We ran HISS on Y3Rh2AuIn3 (P31m) and found that its density of states within about 0.4 eV of the Fermi level is 0.496 states/eV per atom. We ran TPSS on Ta$_{2}$ReMn (Pmma) (remark: doubtful: it includes the strain energy of another functional's geometry) and found that its formation energy is -0.33 eV/atom. When As substituting for O (4-fold site) in In2Si2O7 (Fd-3m) (1 in 28) is calculated with r2SCAN+D3(BJ) (remark: doubtful), the calculated gap between filled and empty levels is 0.615 eV. We ran GGA-PBEsol on KNaNb2S6 (Cm) and found that its shear modulus (Hill average) is 17.12 GPa, its Young's modulus (Hill average) is 44.18 GPa, its Poisson's ratio (Hill average) is 0.290, its longitudinal speed of sound in a polycrystal is 4.178 km/s, its transverse speed of sound in a polycrystal is 2.272 km/s and its elastic Debye temperature is 269.2 K. We ran MS1 on N replacing C (next to 2 Ta and 4 Ti) in Ti$_{5}$Ta$_{3}$C$_{4}$ (Cm) (1/8 substitution) (remark: doubtful: it includes the strain energy of another functional's geometry) and found that its substitution energy is -1.43 eV. We ran GGA-PBEsol on Li$_{2}$SiO$_{3}$ (lithium metasilicate) (Cmc2$_{1}$) and found that its formation energy is -2.61 eV/atom. Measurements on it find a formation enthalpy of -1648.1 kJ/mol, or -2.8469 eV/atom (298 K). We ran r²SCAN on LaCoN3 (P-1) and found that its formation energy is -0.61 eV/atom. We ran r²SCAN on Li substituting for Ca in Ba7Ca (Fm-3m) (1 in 4) and found that its substitution energy is 0.27 eV. We ran GGA-PBEsol on LaTl$_{2}$BiSe$_{4}$ (P2/m) and found that its formation energy is -0.90 eV/atom. We ran HSE on RhPt$_{2}$Ni$_{2}$Al$_{5}$ (P4/mmm) and found that its calculated band gap is 0.00 eV. We ran LDA on CoCr$_{2}$Te$_{4}$ (C2/m) (remark: doubtful: it includes the strain energy of another functional's geometry) and found that its formation energy is 0.07 eV/atom. We ran r²SCAN on the neutral Ir vacancy (site 1 of 3) in Sc$_{3}$Ir$_{2}$Co (P$\bar{3}$m1) (36-atom host supercell, chemical potentials taken from the elemental phases) and found that its formation energy is 3.55 eV. We ran r2SCAN+SOC on the neutral Sn vacancy (6-fold site) in Ru$_{3}$Sn$_{2}$S$_{2}$ (R$\bar{3}$m) (28-atom host supercell, chemical potentials taken from the elemental phases) (remark: doubtful: it includes the strain energy of another functional's geometry) and found that its formation energy is 2.99 eV. When YCu$_{4}$AlGa (I$\bar{4}$m2) is calculated with SevenNet-l3i5 (machine-learned potential), the volume is 15.0 Å³/atom. When AgNO$_{3}$ (silver(I) nitrate) (P2$_{1}$2$_{1}$2) is calculated with MACE-MPA-0+D3(BJ) (machine-learned potential) (remark: doubtful: it relaxed to a cell whose proportions differ from the given one's by over 8%), the formation energy is -0.44 eV/atom. When AgNO3 (Pbca) is measured, the formation enthalpy is -124 kJ/mol (298 K). When a neutral Mg-on-Zr antisite defect (6-fold site) in MgZr$_{3}$C$_{2}$ (P6$_{3}$/mmc) (supercell of 36 atoms) is calculated with r²SCAN, the mean outward shift of the defect site's first shell of neighbours is 0.059 Å and the largest shift of a host atom is 0.059 Å.